According to DD-PBE0 on r2SCAN geometries, an extra La atom in amorphous silicon oxycarbide with 9% C and no H (mean over cells' lowest sites) (remark: not checked against measurements; the glass is a bond-switching model; a charge between them is left out, as it didn't stay on the guest) has a (+3/+1) defect level above the top of the valence band of 3.46 eV.
At the r2SCAN+rVV10 level, the reaction O-H* + Ga(NMe2)3 → O-Ga(NMe2)2* + HNMe2 (first ligand exchange) on hydroxylated wurtzite ZnO(0001), with 5.6 bridging OH per nm² (1.08 nm² cell) (remark: this method missed its lab check on barriers; a higher saddle may lie on the way; the polar slab has an unscreened field) shows a transition-state energy relative to the adsorbed state of 0.68 eV, a transition-state energy relative to the separated reactants of -1.97 eV, a reverse activation energy from the adsorbed products of 1.12 eV and an overall kinetic barrier for reaction and desorption (largest cumulative climb between any state and a later one) of 0.87 eV.
At the r2SCAN level, an H atom (of a hydroxyl; nearest O at 0.975 and 2.10 Å; its O has In at 2.15 Å (which has 6 O), Zn at 2.25 Å (5 O), In at 2.31 Å (6 O)) at interstitial H (charge -1; as a hydroxyl; nearest metals Ga at 2.7 Å, In at 2.8 Å, In at 2.8 Å, Zn at 2.9 Å and In at 2.9 Å) in amorphous InGaZnO4 (remark: such values missed their lab check, which had only other elements; a learned potential made the glass; it may ionize in a larger cell; metals trap two of the electrons, and in HSE06 such forms are almost never as stable as charge +1) shows a ²H C_Q of 0.265 MHz and a quadrupolar asymmetry parameter η_Q of 0.02.
At the PBEsol on HSE06 geometries level, the oxygen-nitrogen pair (O_{i}–N_{Si}) in Si-I (charge state 0, total spin 1/2, approximate point group C1) shows a summed spin population Σρ(N) of 0.05 electrons, a summed spin population Σρ(O) of 0.01 electrons and a summed spin population Σρ(Si) of 0.94 electrons.
At the CCSD(T)//ωB97X-D3(BJ) level, the gas-phase dissociative ionization e⁻ + Co(CO)(NO) → Co(CO) + NO⁺ + 2 e⁻ (remark: not checked against measurements; some of this molecule's thresholds have a large triples correction) shows a thermodynamic threshold energy at 0 K of 11.27 eV.
At the r2SCAN+rVV10 level, the etch step *RuCl2 + *Cl → RuCl3(g) (the Ru is an adatom, and takes Cl from the terrace) on Ru(0001) with 4.0×10¹⁴ Cl/cm² on its terrace (surface unit cell of 1.01 nm²) (remark: not checked against measurements; other bonds change too; the open-shell product is less sure) shows a reaction energy to the separated products of 5.99 eV and a desorption energy (E_des) of the gas-phase product of 5.60 eV.
At the DD-PBE0 on HSE06 geometries level, the oxygen-germanium pair (O_{i}–Ge_{Si}) in beta-Si3N4 (charge -1, spin 1/2, about C1 symmetry, nucleus: N with 2 Si at 1.71 to 1.78 Å and 1 Ge at 1.82 Å, 2.17 Å from the atom with the most spin) (remark: this charge is never the stable one; the sign means little, as η is near 1) shows a ¹⁴N nuclear quadrupole coupling constant of 1.61 MHz.
According to optB88-vdW//rev-vdW-DF2, the reaction cyclo[CH(Si)CHCHCHCH]* → (Cp)* + Si* on Ni/Si-terminated NiSi(111) (remark: not checked against measurements) has a reaction energy at infinite separation of the adsorbed species of -0.51 eV.
At the RPBE level, the Σ29 (520)[001] symmetric tilt grain boundary in fluorite CoSi2 (remark: not checked against measurements; may include another fault beside the boundary; a lower structure may exist) shows a specific grain boundary energy of 1.063 J m⁻².
According to DD-PBE0 on HSE06 geometries, the fluorine-aluminum pair (F_{O}–Al_{Si}) in quartz (SiO2) (space group P3221) (charge +1, spin 1/2, about C1 symmetry, nucleus: O with 2 Si at 1.60 to 1.63 Å, 2.53 Å from the atom with the most spin) (remark: HSE06, which gave the structure, may spread the hole too far) has an a_iso(¹⁷O) of -13.2 MHz, an axial component of the ¹⁷O hyperfine tensor, (A∥ − A_iso)/2 of -11.6 MHz, a ¹⁷O quadrupole coupling constant of -5.15 MHz and an atomic spin population (Voronoi partitioning) of 0.061 electrons.
According to r2SCAN, Sn on Si's site in Ti5Si3 (space group P63/mcm) has an atomic magnetic moment of tin of 0.0 μ_B, a relaxation volume of 9.8 Å^3, a minimum Sn-Ti distance of 2.66 Å and a minimum Sn-Si distance of 3.02 Å.
At the r2SCAN-D4//ωB97X-D3(BJ) level, gaseous FeI(CO)4⁺ (singlet, cation of: tetracarbonyliodoiron) shows an electronic energy difference (triplet minus singlet) of 0.76 eV and an electronic energy of the quintet relative to the singlet of 1.36 eV.
According to ωB97M-V//r2SCAN+rVV10, PCl3 adsorbed on Cl-covered Si0.5Ge0.5(100)-(2×1) in which both atoms of every dimer carry one Cl each (1.22 nm² surface unit cell) (remark: not checked against measurements; one random arrangement of the alloy) has an E_ads of the molecule (negative = bound) of -0.35 eV.
At the harmonic transition-state theory on optB88-vdW//rev-vdW-DF2 level, CH3NCH2(ads) → CH3NCH(ads) + H(ads) on NiAl(110) with mixed Al/Ni termination (remark: the same calculation in rev-vdW-DF2 missed its lab check on barriers) shows a log10 of the forward rate constant in s⁻¹ at 200 °C of 8.6, a log10 of the forward rate constant in s⁻¹ at 300 °C of 9.4, a log10 of the forward rate constant in s⁻¹ at 400 °C of 9.9, a common logarithm of the rate constant of the back reaction in s⁻¹ per site, at 300 °C and unit coverages of 8.0 and a log10 of the reactive sticking probability at 300 °C of 0.0.
At the r2SCAN+rVV10 level, 1T-ZrSe2 (monolayer, free-standing), defect: Se adatom shows a favored charge state with the Fermi energy at the gap centre of 0.00 e.
According to PW6B95-D3(BJ)//ωB97X-D3(BJ), gaseous Mo(SiH3)Br3 (remark: the singlet is spin-contaminated, so the true gap may be twice this) has a singlet energy relative to the triplet of 32.8 kJ mol⁻¹.
At the PBEsol + Boltzmann transport with a constant mean free path level, WCoP (space group Pnma) (r2SCAN structure, axes b < a < c) (remark: not checked against measurements) shows a three-axis average of the transverse orbital MR at a field-mean free path product of 100 T nm of 2.3 %, a three-axis average of the transverse orbital MR at a field-mean free path product of 1000 T nm of 51 %, a three-axis-averaged longitudinal orbital magnetoresistance at Bλ = 100 T·nm of 1.1 % and a three-axis-averaged longitudinal orbital magnetoresistance at Bλ = 1000 T·nm of 18 %.
At the binary-encounter-Bethe (BEB) theory on Hartree-Fock orbitals with an ωB97M-V threshold level, gaseous TaCl4(acac) (name: (acetylacetonato)tetrachlorotantalum) (remark: not checked against measurements; Hartree-Fock's electronic state may differ from DFT's) shows a maximum total ionisation cross section by electron impact of 28.4 Å² and a position of the maximum in the electron ionisation cross-section of 78 eV.
At the DD-r2SCAN level, the vacancy-scandium pair (V_{N}–Sc_{Ga}) in wurtzite GaN (μ_tot(q = +3) = 0 μB, μ_tot(q = +2) = 1 μB, q = +3 in a metastable atomic configuration) (remark: the pair isn't bound at some charges; such values missed their lab check) shows a structural relaxation energy of the q = +3 state from the atomic positions of the q = +2 state of 0.70 eV, a Huang–Rhys factor in charge state +3, starting from the geometry of charge state +2 of 29, an effective vibrational energy ħΩ of the charge +3 state along the +3/+2 configuration coordinate of 20 meV, a structural relaxation energy of the q = +2 state from the atomic positions of the q = +3 state of 0.77 eV, a Huang–Rhys factor in charge state +2, starting from the geometry of charge state +3 of 30 and an effective vibrational energy ħΩ of the charge +2 state along the +3/+2 configuration coordinate of 22 meV.
At the LDA level, wurtzite AlN with Lu on 16.7% of the cation sites ((0001) film at +1% biaxial strain, one quasi-random Al40Lu8N48 cell, single domain) (remark: not checked against measurements) shows an elastic modulus C11 of 318 GPa, an elastic modulus C12 of 137 GPa, an elastic modulus C13 of 125 GPa, an elastic modulus C33 of 254 GPa and an elastic modulus C44 of 105 GPa.
According to r2SCAN ΔSCF on r2SCAN+rVV10 geometries, a C atom (bonded to 3 C) of intact adsorbed benzaldehyde on TiN(111), with a full layer of O in the places of the next N, and H on one O in three (coverage 1.08 per nm²) (remark: not checked against measurements; an idealized termination; a bond of the surface opens) has a core-level C 1s binding-energy shift (relative to C bonded to 3 C in gaseous benzaldehyde, after adding the adsorbate-free surface's work function) of -2.50 eV, an initial-state part of the C 1s shift (relative to C bonded to 3 C in gaseous benzaldehyde, after adding the adsorbate-free surface's work function) of -0.81 eV and a final-state (screening) part of the C 1s shift (relative to C bonded to 3 C in gaseous benzaldehyde, after adding the adsorbate-free surface's work function) of -1.69 eV.
According to r2SCAN-D4//ωB97X-D3(BJ), gaseous Rh(iPr-amd) (name: (N,N'-diisopropylacetamidinato)rhodium) (remark: not checked against measurements; a ground state's spin is unsure) has a vertical ionisation energy (VIE) of 6.08 eV, an adiabatic ionization energy of 5.85 eV, an electron affinity (adiabatic) of 0.53 eV and a vertical detachment energy of the anion of 0.73 eV.
According to PBE0-D3(BJ)//ωB97X-D3(BJ), the gas-phase dissociative electron attachment e⁻ + Rh(Me-amd)(C2H4) → Rh(C2H4) + Me-amd⁻ (Me-amd: N,N'-dimethylacetamidinato) (remark: not checked against measurements) has a thermodynamic threshold energy at 0 K of 1.45 eV.
According to r2SCAN, N on O's site in monoclinic HfO2 (space group P21/c) (on the O site with 3 Hf neighbours at a mean 2.08 Å, net spin 1 μB at charge +6 and 0 μB at charge +5, in a metastable form at charge +5) (remark: it has rearranged away from the named sites; an unsure charge correction; one charge would lose its carrier to a band; from an extrapolated curve; such values missed their lab check) has a structural relaxation energy of the q = +6 state from the atomic positions of the q = +5 state of 1.46 eV and a Huang–Rhys factor in charge state +6, starting from the geometry of charge state +5 of 47.